Relaxed structures from a DFT study of the gas-phase ligand exchange ScHCl2 + SiH4 → ScH2Cl + SiH3Cl

They can include metastable forms and fragments. Learned potentials proposed many of the starting structures.

The reactants' complex (2 Cl, 5 H, 1 Sc and 1 Si atoms, singlet), relaxed in ωB97X-D3(BJ):
9
pbc="F F F"
Sc 0.859 1.294 -0.395
Cl 2.001 0.421 -2.177
Cl 1.774 2.672 1.184
H -0.935 1.376 -0.546
Si -0.802 -1.155 0.358
H -0.787 -1.168 -1.119
H -0.469 -2.493 0.904
H -2.028 -0.61 0.965
H 0.388 -0.336 0.826
